{"compound": "alpha-cristobalite-like carbon dioxide", "system": "Sb substitutional on C, dopant: Sb, 25%", "method": "LDA", "net spin moment of the cell [μB]": 0.989, "largest spin moment on one atom [μB]": 0.398}
{"compound": "intermetallic Ti2CoAl3", "space_group": "Pmm2", "system": "Ga substitutional on Al (site 5 of 6), dopant: Ga, 8.33%", "method": "PBEsol", "remark": "doubtful: differences from other cells or methods may come from unequal k-meshes, smearings or other settings", "net spin moment of the cell [μB]": 1.426, "largest spin moment on one atom [μB]": 0.555}
{"compound": "lithium metasilicate (Li2SiO3)", "space_group": "Cmc21", "system": "neutral Si vacancy, 36-atom supercell", "method": "PBEsol", "net spin moment of the cell [μB]": 2, "largest spin moment on one atom [μB]": 0.720}
{"compound": "α-beryllium bromide", "system": "neutral F interstitial defect, 30-atom supercell", "method": "PBE+D3", "net spin moment of the cell [μB]": 1, "largest spin moment on one atom [μB]": 0.175}
{"compound": "Cd6 S3 Se2 Te1", "space_group": "P3m1", "system": "neutral Cd vacancy (site 1 of 6), 36-atom supercell", "method": "WC", "remark": "doubtful: the moment doesn't fit the electron count, so bands are partly filled on this k-mesh", "net spin moment of the cell [μB]": 0.570, "largest spin moment on one atom [μB]": 0.059}
{"compound": "InAl2N3 (indium aluminum nitride)", "space_group": "P3m1", "system": "Pb substitutional on Al (site 2 of 4), dopant: Pb, 25%", "method": "PBEsol", "remark": "doubtful: the moment doesn't fit the electron count, so bands are partly filled on this k-mesh", "net spin moment of the cell [μB]": 0.654, "largest spin moment on one atom [μB]": 0.210}
{"compound": "wolframite-type nickel tungstate", "system": "neutral W-on-Ni antisite, 24-atom supercell", "method": "r²SCAN+rVV10", "remark": "not the ground state", "net spin moment of the cell [μB]": 7.969}
{"compound": "B20 cobalt monogermanide", "system": "neutral Ge vacancy, 32-atom supercell", "method": "LDA", "remark": "doubtful: the moment doesn't fit the electron count, so bands are partly filled on this k-mesh", "net spin moment of the cell [μB]": 3.402, "largest spin moment on one atom [μB]": 0.358}
{"compound": "LiGaSe2", "space_group": "P-4m2", "system": "Co substituting for Li, 1 in 8", "method": "PBEsol", "net spin moment of the cell [μB]": 2.074, "largest spin moment on one atom [μB]": 1.657}
{"compound": "cubic BaSnO3", "space_group": "Pm-3m", "system": "neutral Sn vacancy, 35-atom cell", "method": "PBEsol", "net spin moment of the cell [μB]": 4, "largest spin moment on one atom [μB]": 0.373}
{"compound": "zinc metasilicate (ZnSiO3)", "space_group": "Imm2", "system": "N substitutional on O (site 4 of 4), dopant: N, 16.7%", "method": "r2SCAN", "net spin moment of the cell [μB]": 1, "largest spin moment on one atom [μB]": 0.537}
{"compound": "Ge5SiN8", "space_group": "Pm", "system": "Ga substituting for Ge (site 1 of 5), 1 in 10", "method": "LAK", "net spin moment of the cell [μB]": 0.998, "largest spin moment on one atom [μB]": 0.192}
{"compound": "ordered In0.5Ga0.5S", "space_group": "P-6m2", "system": "neutral Ga vacancy, 32-atom supercell", "method": "PBE+D3(BJ)", "remark": "doubtful: the moment doesn't fit the electron count, so bands are partly filled on this k-mesh", "net spin moment of the cell [μB]": 0.502, "largest spin moment on one atom [μB]": 0.045}
{"compound": "ordered InTe0.25Se0.25S0.5", "space_group": "P3m1", "system": "Sb substitutional on S (site 2 of 2), 1 out of 8", "method": "PBE+D3(BJ)", "remark": "doubtful: the moment doesn't fit the electron count, so bands are partly filled on this k-mesh", "net spin moment of the cell [μB]": 0.778, "largest spin moment on one atom [μB]": 0.074}
{"compound": "CdInGaO4 (cadmium indium gallium oxide)", "space_group": "Imma", "system": "neutral Cd vacancy, 28-atom supercell", "method": "PBEsol", "net spin moment of the cell [μB]": 2, "largest spin moment on one atom [μB]": 0.527}
{"compound": "ordered In0.75Ga0.25Se0.75S0.25", "space_group": "P3m1", "system": "P substitutional on S, 1 out of 4", "method": "PBE+D4", "remark": "doubtful: the moment doesn't fit the electron count, so bands are partly filled on this k-mesh", "net spin moment of the cell [μB]": 0.553, "largest spin moment on one atom [μB]": 0.136}